Computed values

- 4H-silicon carbide, Mg-for-Si substitution neighboring a vanadium-for-Si substitution, 4H polytype, -2 charge state, C1 symmetry: HSE06 at r2SCAN's lattice interatomic distance d_Mg–C from the defect Mg, averaged over 4 adjacent C atoms 2.091 angstrom